r2SCAN ΔSCF on r2SCAN+rVV10 geometries gives a C atom (bonded to 2 C and Si) of intact adsorbed SiPh(OMe)3 on bare Cu(111) surface (0.67 nm⁻² coverage) (remark: its lab check passed, but had no case like this) a C 1s core-level binding energy relative to EF (calibrated against one experimental peak) of 284.19 eV.
r2SCAN ΔSCF on r2SCAN+rVV10 geometries gives a C atom (bonded to H and 2 O) of intact adsorbed HCOOH on bare GaAs (110) substrate (0.74 nm⁻² coverage) (remark: its lab check passed, but had no case like this; less sure, as electrons probably drifted into a level that the hole pulls down) a C 1s core ionization energy (relative to the vacuum level of the surface with no adsorbate, calibrated using one experimental peak) of 293.50 eV.
RPBE ΔSCF on r2SCAN+rVV10 geometries gives a C atom (in CH2O; bonded to 2 H and O, and to Ir of the surface) of the adsorbed product of the step OMe* → H2C=O* + H* (earlier: OMe is adsorbed alone) on bare Ir(111) (coverage 0.98 per nm²) (remark: the product may have lower forms) a C 1s core-level binding energy relative to EF (calibrated against one experimental peak) of 284.40 eV.
RPBE ΔSCF on r2SCAN+rVV10 geometries gives a C atom (in CH3; bonded to 3 H, and to 3 Co of the surface) of the adsorbed product of the step AlMe3 → AlMe2* + Me* on bare Co(0001) (coverage 1.19 per nm²) (remark: its lab check passed, but had no case like this; the product may have lower forms) a C 1s core-level binding energy relative to EF (calibrated against one experimental peak) of 283.86 eV.
HSE06 ΔSCF on r2SCAN+rVV10 geometries predicts that a C atom (in C4H13N2Si; bonded to 3 H and N; one of 4 alike) of the adsorbed product of the step O-H* + SiH(NMe2)3 → O-SiH(NMe2)2* + HNMe2 on hydroxylated wurtzite ZnO(0001) with a bridging OH density of 5.6 × 10¹⁴ cm⁻² (0.92 nm⁻² coverage) (remark: its lab check passed, but had no case like this; the slab has an unscreened polarization field; the slab's own field lowers the top's lines by roughly 0.2 eV against the substrate's; the product may have lower forms) has a C 1s core ionization energy (relative to the vacuum level of the surface with no adsorbate, calibrated using one experimental peak) of 289.59 eV.
HSE06 ΔSCF on r2SCAN+rVV10 geometries predicts that a C atom (bonded to 2 H, O and C) of intact adsorbed EtOH on bare amorphous HfO₂ substrate (0.84 nm⁻² coverage) (remark: its lab check passed, but had no case like this; one small patch, and a learned potential made the glass; at best metastable, as a reacted form is lower) has a C 1s core ionization energy (relative to the vacuum level of the surface with no adsorbate, calibrated using one experimental peak) of 292.01 eV.
RPBE ΔSCF on r2SCAN+rVV10 geometries predicts that a C atom (bonded to H and 2 C, and to Mo of the surface; C-C 1.47 Å, C-surface Mo 2.25 Å; one of 2 alike) of intact adsorbed (benzene)(1,3-cyclohexadiene)ruthenium on bare Mo(110) surface (0.89 nm⁻² coverage) (remark: its lab check passed, but had no case like this; partly dissociated, with a bond stretched by over 18%) has a C 1s core-level binding energy relative to EF (calibrated against one experimental peak) of 283.80 eV.
PBEsol ΔSCF on r2SCAN+rVV10 geometries predicts that a C atom (bonded to H and 2 C, and to Al of the surface) of intact adsorbed phenol on bare RuAl (110) substrate (1.00 nm⁻² coverage) (remark: its lab check passed, but had no case like this) has a C 1s core-level binding energy relative to EF (calibrated against one experimental peak) of 284.36 eV.
r2SCAN ΔSCF on r2SCAN+rVV10 geometries predicts that a C atom (bonded to 2 O and C) of intact adsorbed EtCOOH on bare Ge(100) slab with p(2×2) dimer buckling (0.78 nm⁻² coverage) (remark: less sure, as electrons probably drifted into a level that the hole pulls down) has a C 1s core ionization energy (relative to the vacuum level of the surface with no adsorbate, calibrated using one experimental peak) of 293.20 eV.
PBEsol ΔSCF on r2SCAN+rVV10 geometries gives a C atom (bonded to O and Mo, and to O and 2 Cu of the surface) of intact adsorbed Mo(CO)6 on bare Cu2O(111) (coverage 0.81 per nm²) (remark: its lab check passed, but had no case like this; another termination may be more stable; the surface is metastable, as it has a lower form; partly dissociated, with a bond stretched by over 18%; includes a rearrangement of the slab; a bond of the surface opens; less sure, as electrons probably drifted into a level that the hole pulls down) a C 1s core ionization energy (relative to the vacuum level of the surface with no adsorbate, calibrated using one experimental peak) of 292.37 eV.
r2SCAN ΔSCF on r2SCAN+rVV10 geometries predicts that a C atom (bonded to 3 H and C) of intact adsorbed EtSH on In₂O₃(111) (bixbyite, clean surface) (0.56 nm⁻² coverage) (remark: its lab check passed, but had no case like this; at best metastable, as a reacted form is lower) has a C 1s core ionization energy (relative to the vacuum level of the surface with no adsorbate, calibrated using one experimental peak) of 290.60 eV.
r2SCAN ΔSCF on r2SCAN+rVV10 geometries gives a C atom (in CH3; bonded to 3 H, and to Ti of the surface) of the adsorbed product of the step GaMe3 → GaMe2* + Me* on bare TiN (100) substrate (0.86 nm⁻² coverage) (remark: its lab check passed, but had no case like this; the program warned about the relaxation's electronic state; the product may have lower forms) a C 1s core-level binding energy relative to EF (calibrated against one experimental peak) of 283.08 eV.
r2SCAN ΔSCF on r2SCAN+rVV10 geometries gives a C atom (bonded to 2 H and 2 C; one of 2 alike) of intact adsorbed Ru(EtCp)2 on bare AlN (101̄0) substrate (0.59 nm⁻² coverage) (remark: its lab check passed, but had no case like this; partly dissociated, with a bond stretched by over 18%) a C 1s core ionization energy (relative to the vacuum level of the surface with no adsorbate, calibrated using one experimental peak) of 290.28 eV.
r2SCAN ΔSCF on r2SCAN+rVV10 geometries gives a C atom (bonded to 3 H and Al; C-Al 1.97 Å; one of 2 alike) of intact adsorbed AlMe3 on fluorine-passivated Si(100)-2×1 surface with a single F on every dimer atom (0.85 nm⁻² coverage) (remark: its lab check passed, but had no case like this; at best metastable, as a reacted form is lower) a C 1s core ionization energy (relative to the vacuum level of the surface with no adsorbate, calibrated using one experimental peak) of 288.22 eV.
r2SCAN ΔSCF on r2SCAN+rVV10 geometries predicts that a C atom (bonded to H and C, and to 2 Ru of the surface) of intact adsorbed C2H2 on Ru(0001) surface with a monolayer of hydrogen adsorbed at fcc hollow sites (0.99 nm⁻² coverage) (remark: at best metastable, as a reacted form is lower; a bond of the surface opens) has a C 1s core-level binding energy relative to EF (calibrated against one experimental peak) of 283.59 eV.
PBEsol ΔSCF on r2SCAN+rVV10 geometries gives a C atom (bonded to 3 H and C; one of 3 alike) of intact adsorbed dicobalt hexacarbonyl tert-butylacetylene on bare Rh(111) surface (1.01 nm⁻² coverage) (remark: its lab check passed, but had no case like this; partly dissociated, with a bond stretched by over 18%; at best metastable, as a reacted form is lower; a charge-transfer final state, so the main line may lie higher) a C 1s core-level binding energy relative to EF (calibrated against one experimental peak) of 284.03 eV.
HSE06 ΔSCF on r2SCAN+rVV10 geometries predicts that a C atom (in C6H14NSi; bonded to 2 H and C, and to Si of the surface; C-C 1.54 Å, C-surface Si 1.89 Å) of reacted SiH3(NiPr2) (split into C6H14NSi (on N and Si), H (on Si) and 2 × H (on N)) on bare β-Si3N4(0001) (coverage 0.67 per nm²) (remark: its lab check passed, but had no case like this; the surface is metastable, as it has a lower form; other products may be lower) has a C 1s core ionization energy (relative to the vacuum level of the surface with no adsorbate, calibrated using one experimental peak) of 289.33 eV.
PBEsol ΔSCF on r2SCAN+rVV10 geometries predicts that a C atom (in C2H5; bonded to 3 H and C) of the adsorbed product of the step ZnEt2 → ZnEt* + Et* on bare InP (110) substrate (0.68 nm⁻² coverage) (remark: its lab check passed, but had no case like this; the product may have lower forms) has a C 1s core ionization energy (relative to the vacuum level of the surface with no adsorbate, calibrated using one experimental peak) of 289.23 eV.
HSE06 ΔSCF on r2SCAN+rVV10 geometries predicts that a C atom (in C3H9Si; bonded to 3 H and Si; one of 3 alike) of reacted SiMe3Cl (split into C3H9Si (on O) and Cl (on Ga)) on bare β-Ga₂O₃ (010) surface (0.73 nm⁻² coverage) (remark: its lab check passed, but had no case like this; the surface is metastable, as it has a lower form; other products may be lower) has a C 1s core ionization energy (relative to the vacuum level of the surface with no adsorbate, calibrated using one experimental peak) of 289.86 eV.
PBEsol ΔSCF on r2SCAN+rVV10 geometries gives a C atom (in a molecule with no bond to the surface; bonded to 2 N) of intact adsorbed 1,3-dimethylimidazol-2-ylidene on α-cristobalite SiO₂(101) with OSiMe3 and OH coverages of 2.4 and 2.4 nm⁻² (0.61 nm⁻² coverage) (remark: its lab check passed, but had no case like this; one of several forms of this termination) a C 1s core ionization energy (relative to the vacuum level of the surface with no adsorbate, calibrated using one experimental peak) of 290.36 eV.
r2SCAN ΔSCF on r2SCAN+rVV10 geometries gives a C atom (bonded to 3 C; 3.8 Å above the adsorbate-free surface's top heavy atom) of intact adsorbed Mg(EtCp)2 on hydroxyl-covered (0001) face of alpha-Al₂O₃ bearing 15.3 bridged OH groups per square nanometre (0.73 nm⁻² coverage) (remark: its lab check passed, but had no case like this; partly dissociated, with a bond stretched by over 18%) a C 1s core ionization energy (relative to the vacuum level of the surface with no adsorbate, calibrated using one experimental peak) of 286.70 eV.
PBEsol ΔSCF on r2SCAN+rVV10 geometries predicts that a C atom (bonded to 2 C and 2 Co) of intact adsorbed dicobalt hexacarbonyl tert-butylacetylene on bare NiSi(010), in the setting Pnma, whose b is the shortest axis (coverage 0.44 per nm²) (remark: its lab check passed, but had no case like this; the thin slab distorts; the surface is metastable, as it has a lower form; partly dissociated, with a bond stretched by over 18%; a bond of the surface opens) has a C 1s core-level binding energy relative to EF (calibrated against one experimental peak) of 283.72 eV.
HSE06 ΔSCF on r2SCAN+rVV10 geometries gives a C atom (in CH3In; bonded to 3 H and In) of reacted InMe3 (split into CH3In (on C and Si), CH3 (on Si) and CH3 (on C)) on bare 4H-SiC(11-20) (coverage 0.93 per nm²) (remark: its lab check passed, but had no case like this; other products may be lower) a C 1s core ionization energy (relative to the vacuum level of the surface with no adsorbate, calibrated using one experimental peak) of 288.88 eV and a ΔEB(C 1s) relative to the substrate line of 0.98 eV.
r2SCAN ΔSCF on r2SCAN+rVV10 geometries predicts that a C atom (bonded to H and 2 C; one of 3 alike) of intact adsorbed pyridine on hydroxylated hexagonal La2O3(0001), with 10.0 OH per nm² (coverage 0.83 per nm²) (remark: its lab check passed, but had no case like this; one of several forms of this termination; the surface is metastable, as it has a lower form; a little less sure, as it converged slowly) has a C 1s core ionization energy (relative to the vacuum level of the surface with no adsorbate, calibrated using one experimental peak) of 289.83 eV.
RPBE ΔSCF on r2SCAN+rVV10 geometries predicts that a C atom (bonded to 3 H and N; one of 4 alike) of intact adsorbed Hf(NEtMe)4 on clean C54 TiSi₂(001) surface (0.64 nm⁻² coverage) (remark: its lab check passed, but had no case like this; the thin slab distorts; the surface is metastable, as it has a lower form) has a C 1s core-level binding energy relative to EF (calibrated against one experimental peak) of 285.54 eV.
RPBE ΔSCF on r2SCAN+rVV10 geometries predicts that a C atom (bonded to 3 H and C) of intact adsorbed acetic acid on bare Pd(111) surface (0.95 nm⁻² coverage) (remark: the hole is probably overscreened in this small cell; a charge-transfer final state, so the main line may lie higher) has a C 1s core-level binding energy relative to EF (calibrated against one experimental peak) of 285.75 eV.
HSE06 ΔSCF on r2SCAN+rVV10 geometries predicts that a C atom (bonded to H and 2 C; C-C 1.38 to 1.41 Å) of intact adsorbed Pt(MeCp)Me3 on bare GaN (101̄0) substrate (1.01 nm⁻² coverage) (remark: its lab check passed, but had no case like this; partly dissociated, with a bond stretched by over 18%; at best metastable, as a reacted form is lower) has a C 1s core ionization energy (relative to the vacuum level of the surface with no adsorbate, calibrated using one experimental peak) of 289.05 eV.
HSE06 ΔSCF on r2SCAN+rVV10 geometries predicts that a C atom (in C7H11HfN; bonded to 3 H and N; one of 2 alike) of the adsorbed product of the step O-H* + O-Hf(C5H5)(NMe2)2* → (O)2Hf(C5H5)(NMe2)* + HNMe2 (earlier: HfCp(NMe2)3 binds at O-H and loses NMe2 as HNMe2) on hydroxyl-covered monoclinic ZrO₂(001) with a bridging OH density of 7.5 × 10¹⁴ cm⁻² (0.93 nm⁻² coverage) (remark: its lab check passed, but had no case like this; the product may have lower forms) has a C 1s core ionization energy (relative to the vacuum level of the surface with no adsorbate, calibrated using one experimental peak) of 290.38 eV.
r2SCAN ΔSCF on r2SCAN+rVV10 geometries gives a C atom (in CO; bonded to O, and to W of the surface) of the adsorbed product of the step W(CO)5* → W(CO)4* + CO* (earlier: W(CO)6 dissociates at its bond to CO) on bare W(110) surface (0.88 nm⁻² coverage) (remark: its lab check passed, but had no case like this; the product may have lower forms) a C 1s core-level binding energy relative to EF (calibrated against one experimental peak) of 285.29 eV.
HSE06 ΔSCF on r2SCAN+rVV10 geometries predicts that a C atom (in C5H16NSi, which has no bond to the surface; bonded to 3 H and N; C-N 1.49 Å) of reacted SiMe3(NMe2) (turned into C5H16NSi (with H from the slab, with no bond to the surface)) on amorphous Ta₂O₅ with 4.7 OH groups/nm² (0.79 nm⁻² coverage) (remark: its lab check passed, but had no case like this; one small patch, and a learned potential made the glass; the surface is metastable, as it has a lower form; other products may be lower) has a C 1s core ionization energy (relative to the vacuum level of the surface with no adsorbate, calibrated using one experimental peak) of 291.09 eV.
RPBE ΔSCF on r2SCAN+rVV10 geometries gives a C atom (in C2H5Ga; bonded to 2 H, C and Ga) of reacted GaEt3 (split into C2H5Ga (on Pt) and 2 × C2H5 (on Pt)) on bare Pt(111) (coverage 0.94 per nm²) (remark: its lab check passed, but had no case like this; other products may be lower) a C 1s core-level binding energy relative to EF (calibrated against one experimental peak) of 283.78 eV.
r2SCAN ΔSCF on r2SCAN+rVV10 geometries gives a C atom (in C6H5CoO; bonded to O and Co, and to 3 Ti of the surface) of the adsorbed product of the step CoCp(CO)2 → Co(C5H5)(CO)* + CO* on bare Ti(0001) surface (0.84 nm⁻² coverage) (remark: its lab check passed, but had no case like this; the product may have lower forms) a C 1s core-level binding energy relative to EF (calibrated against one experimental peak) of 283.94 eV.